## Sr3Lu4O9 [R3]
PBEsol results
harmonic mean of the directional hole effective masses: 1.205 m₀

## trirutile-type MgBi$_2$O$_6$, Pb$_{\mathrm{Bi}}$, 1-in-8 replacement
r2SCAN+rVV10 results
ΔE$_{sub}$: 1.80 eV

## Ba$_4$CaTe$_5$ [R-3m, rhombohedral]
r2SCAN results
harmonic mean of the directional hole effective masses: 0.507 m₀

## FePt$_2$Ni$_8$ [C2/m, monoclinic]
r2SCAN results
average volume per atom: 11.6 A^3/atom